{"formula": "Au4Ti5N4", "sg": "R-3m", "xc": "r2SCAN meta-GGA", "G [GPa]": 76.3, "E-modulus [GPa]": 203}
{"formula": "Ba1 O6 Te1 Ti1", "sg": "P312", "xc": "DFT (PBE)", "V/N [Å3/atom]": 15.6}